RPBE gives a Σ5 (210)[001] symmetric tilt boundary in fcc Cu containing interstitial C (1 C per 0.14 nm² of GB, tension ⊥ GB, 0 K, fixed lateral cell, 30-site bicrystal, min. lateral size 3.6 Å, GB–GB distance 12 Å) (remark: not checked against measurements; usually a few % past an instability) an ideal tensile strength (the highest normal stress) of 13.3 GPa.